{"formula": "P63/mmc AgAlO2(11-20) on P63mc AlN(10-10)", "xc": "r2SCAN+rVV10 with HSE06 band edges", "VBM of AgAlO2 relative to AlN [eV]": 0.124, "CBM of AgAlO2 relative to AlN [eV]": -2.64}
{"formula": "cubic Cu3VS4(110)/cubic Dy2O3(110) heterointerface", "xc": "r2SCAN+rVV10 with HSE06 band edges", "remark": "4f levels left out", "VBM of Cu3VS4 relative to Dy2O3 [eV]": 1.93, "CBM of Cu3VS4 relative to Dy2O3 [eV]": -1.56}